Simulation summary

| Compound | Symmetry | Functional | Result |
|---|---|---|---|
| Mg2InSn3 | P4/mmm, tetragonal | DFT (r2SCAN) | mean Bader effective charge Q_B of Mg 1.46 e; mean Bader effective charge Q_B of In 0.17 e; mean Bader effective charge Q_B of Sn -1.03 e |
| ZnGa5Al6 | C2/m | DFT (r2SCAN) | mean Bader effective charge Q_B of Zn -0.24 e; mean Bader effective charge Q_B of Ga -0.45 e; mean Bader effective charge Q_B of Al 0.42 e |